First-principles data

As measured, YZn (Pm-3m) has a bulk modulus of 62 GPa. Within PBEsol, CsCl-type YZn is found to have a bulk modulus K of 66 GPa.

Within r2SCAN, LaNi2Cu3 (space group P6/mmm) is found to have a magnetic moment of 0.00 μ_B/atom.

The B_i defect in MnP-type palladium monogermanide was studied in LDA, where its binding energy E_b of one inserted B atom equals -2.57 eV, its relaxation volume of one B interstitial equals 12.3 Å^3 and its total magnetic moment of the cell with one extra B atom relative to the pristine cell equals 0.00 μ_B.

CdAl3Sb3Te (space group R3m) was studied in r2SCAN+rVV10, where its ΔH_f equals -0.29 eV atom⁻¹.

Within r2SCAN+rVV10, Ga2CrTe4 (space group P-3m1) (remark: the magnetic order is undecided) is found to have a magnetic moment of 0.53 μ_B/atom.

Within PBEsol, the neutral V_Nb defect in NbNiGe (space group Pnma) is found to have a total magnetic moment difference (cell with one vacancy minus perfect cell) of 0.00 μ_B.

Within HSE06, RbYZnS3 (space group Cmcm) is found to have a calculated energy band gap of 3.64 eV.

K3GaS3 (space group P21/c) was studied in r2SCAN, where its D_calc equals 2.41 g/cm^3, its formation energy ΔE_cp relative to the most competing phases equals -22 meV atom⁻¹ and its cohesion energy equals 3.36 eV atom⁻¹.

GaSiO3 (space group P1) was studied in r2SCAN+rVV10, where its atomic volume equals 14.4 Å^3/atom.

Within r2SCAN+rVV10, Ba3MgO (space group Pm-3m) is found to have a site magnetic moment (max.) of 0.28 μ_B, a saturation magnetization of 0.00 T, a modulus of the electron spin polarization P(E_F) of 0.00 % and a magnetic energy difference ΔE = E_other − E_FM (lowest-energy other order) of -20 meV per magnetic atom.

Within PBEsol, at the ground state's structure, Sr3Sc4O9 (space group R3) (site: Sr1) is found to have a predicted Ce³⁺ 5d level position below the host CBM of 0.66 eV.

scheelite-type CaZnF4 was studied in r2SCAN, where its elastic shear modulus equals 18 GPa and its Young's modulus E equals 51 GPa.

Within r2SCAN, Y4IrCu3 (space group Im-3m) is found to have an atomic volume of 20.4 Å^3/atom.

Experiment gives Y2Ti2O7 (Fd-3m) a density of 5.03 g/cm³ (pyrochlore, directly measured density). pyrochlore yttrium dititanate was studied in r2SCAN, where its D_calc equals 4.98 g/cm^3 and its cohesion energy equals 7.05 eV atom⁻¹.

Within HSE06, GaV3O9 (space group C2/c) is found to have a calculated minimum direct energy gap of 3.99 eV.

Within r2SCAN+U+rVV10, the (0001) NiAsO3 surface (space group P-31m) is found to have an IE (semilocal DFT) of 5.93 eV and a semilocal electron affinity χ = E_vac − E_C of 3.46 eV.